First-principles data

| compound | space group | case | theory | remark | static dielectric constant κ |
|---|---|---|---|---|---|
| LaLuV2O8 | I-4m2, No. 119 | +1% biaxial strain in the (001) plane | r2SCAN meta-GGA | - | 13 |
| Ba3AsCl3 | Pm-3m | - | N12 | doubtful | 13 |